Calculated properties

compound	system	functional	remark	result
clean W(110)	full inhibitor layer of butyltrihydroxysilane (bound by Si(nBu)(OH)3 → SiC4H11O3* + ½ H2), inhibitor coverage 5.4 nm⁻² (molecules), 1.48 nm² cell	r²SCAN+rVV10	its electronic state is in doubt	diameter of the widest opening once the most weakly held molecule is removed 0.2 Å
bare Cu(111)	full inhibitor layer of hexanethiol (bound by HexSH → C6H13S* + ½ H2), 1.48 nm² cell, 6.1 molecules per nm²	r²SCAN+rVV10	-	diameter of the widest opening once the most weakly held molecule is removed 2.4 Å; fraction of the surface covered by the molecules' van der Waals spheres 0.98; diameter of the widest opening 0.4 Å; mean height of the molecules' top atoms above the surface 10.5 Å